formula	symmetry	case	functional	remark	result	measured
La$_{2}$FeAlO$_{6}$	#148	-	HSE06	doubtful: the step to a band edge, which was taken from another method's bands, may not hold here	theoretical band gap 3.4 eV	-
Ga$_{6}$P$_{5}$As	#115	uniaxial strain ∥ [100]: +0.5%	GFN1-xTB (tight binding)	-	volume 23 Å³/atom	-
NaCa	#123	keeping the SrCa lattice	PBE	-	density of states within about 0.2 eV of the Fermi level 0.825 states/eV per atom	-
alpha-silicon nitride	#159	-	PBE	-	mean electron effective mass 0.70 m_e	Si3N4 (amorphous): electron mass = 0.5 m_e (film, approximate value)
Ba2Sc4HfZrO12	Pm	-	optB88-vdW	-	volume 13 Å³/atom	-
CoCu	#129	-	PBEsol	-	density of states within about 0.2 eV of the Fermi level 0.945 states/eV per atom; mean Fermi velocity 3.074 10⁵ m/s; spin polarisation near the Fermi level -59.44 %; shear modulus (Hill average) 77.30 GPa; Young's modulus (Hill average) 204.3 GPa; elastic constant C11 325.0 GPa	-
ordered Sn$_{0.3}$Ge$_{0.3}$Si$_{0.4}$	#44	-	PBE	-	volume 26 Å³/atom	-
ordered Mg$_{0.2}$Cd$_{0.8}$S	#160	-	MACE-MPA-0 (machine-learned potential)	-	formation energy -0.8 eV/atom	-